DFT results

Crystal & Space group & System & Functional & Remark & Result \\
\hline
PdSiSe & Pca2$_{1}$, orthorhombic & lattice fixed to that of PdSiS & HSE06 & - & calculated electronic band gap 0.72 eV \\
ScO2 & P42/mnm & - & PBEsol & - & E$_{form}$ -2.54 eV/atom \\
In2GaBN4 & Amm2 & - & r2SCAN-L & - & calculated min. direct gap 0.372 eV \\
TlGa$_{3}$Al$_{3}$Sb$_{7}$ & R3m, rhombohedral & - & HSE06 & - & calculated min. direct gap 0.232 eV \\
Ag2Cu5 & I4/mmm & - & r2SCAN & - & mean atomic volume 13.1 Å^3/atom \\
AuNbS$_{3}$ & P2$_{1}$/m, monoclinic & - & PBEsol+DMFT & - & calculated electronic band gap 0.00 eV \\
WMo2Se4Te2 & P3m1 & +1.2% uniaxial strain along [11-20] & r2SCAN+D3(BJ) & - & hole effective mass (harmonic mean over directions) 0.848 mₑ; strain energy 1.478 meV atom⁻¹; uniaxial tensile stress (negative in compression) 1.802 GPa \\
BaPdGa$_{6}$ & P4/mmm, tetragonal & ε$_{biax}$ = +2% in the (001) plane, all other strains zero & MS2 & doubtful & average DOS within approximately ±0.2 eV of the Fermi level 0.375 states/eV per atom \\